compound & system & theory & remark & result \\
\hline
adsorbed Au3 cluster on otherwise adsorbate-free wurtzite ZnO(10$\bar{1}$0) & before reaction with the surface & r²SCAN+rVV10 & this method missed its lab check; the flat form isn't level & energy of the heaped or upright form less the flat-lying form 0.27 eV \\
near-interface N dangling bond back-bonded to two Si for Si$_2$N$_2$O on Si(001) & 0.9 Å into the amorphous Si2N2O from interface 1, total charge +1, reaction: among the atoms of N-H + H on an anion, a step that breaks Si-H, Si-Si, Si-H and N-H and forms Si-Si, Si-N and H-H & HSE & one path at one site in one model; a more direct path may be much lower; an end point may not be fully relaxed; more than one step, with one saddle converged; the path dips below its start; not checked against measurements & forward barrier height 1.01 eV \\
otherwise bare Si(001)-2×1 surface with a full top layer of Ge atoms & reaction C (second layer) + Ge (top layer) → C (top layer) + Ge (second layer) (direct exchange between the top two layers; the two bonded atoms swap places directly, with no adatom or vacancy to help), cell cross-section 2.36 nm² parallel to the surface & transition-state theory on r²SCAN+rVV10 & not checked against measurements & log10 k (k in s⁻¹) at 400 °C -4.7; log10 k (k in s⁻¹) at 600 °C -0.5; log10 k (k in s⁻¹) at 800 °C 2.2; log10 k (k in s⁻¹) at 1000 °C 4.0 \\
Si(NH$_2$)$_3$-N(SiH$_3$)$_2$ + H2O reaction in aqueous solution (Si–N cleavage, silicon nitride cluster model) & extra explicit H2O: 3, medium: pure water, mechanism: associative & LC-ωPBE-D3(BJ)/SMD//B3LYP-D4 & this method missed its lab check & ΔG$_{RC}$ relative to isolated reactants (T = 25 °C) 9.7 kJ mol⁻¹; first transition-state free energy referenced to the reactants at infinite separation (silicon–oxygen bond formation, 25 °C) 80.1 kJ mol⁻¹; relative Gibbs energy of intermediate 1 (adduct, 25 °C, separated reactants = 0) -3.8 kJ mol⁻¹; relative Gibbs energy of the adduct INT2 (25 °C, separated reactants as zero) 49.9 kJ mol⁻¹; G$_{rel}$ of the 3rd TS (Si-N bond-breaking step, T = 25 °C, zero at isolated reactants) 62.4 kJ mol⁻¹; ΔG$_{PC}$ relative to isolated reactants (T = 25 °C) -47.0 kJ mol⁻¹ \\